crystal; system; theory; Hirshfeld charge on the Si atom [e]; Hirshfeld spin population on the Si atom
gaseous SiMe3(hfac)⁺; doublet, in loosely held pieces, cation of: (hexafluoroacetylacetonato)trimethylsilane; ωB97X-D3(BJ); 0.56; 0.05